DFT results

- A15 trichromium silicide (100): the study of adsorption in BEEF-vdW (on RPBE's structures) standard deviation of the nitrogen adsorption energy over the BEEF-vdW ensemble 0.14 eV
- orthorhombic FO3Rb7 in Cmcm, #63: DFT-r2SCAN total magnetic moment per atom 0.00 μB/atom
- AlSiO3 in P-31m: DFT-HSE06 theoretical band gap 6.82 eV
- trigonal InSiTe3 in P-31m, #162, C interstitial (C_i): r²SCAN+rVV10, against HSE06's band edges donor ionization energy ΔED from the conduction band edge 0.45 eV, acceptor level above the VBM 0.65 eV, trap depth of the deepest defect level, relative to the nearest band edge 0.45 eV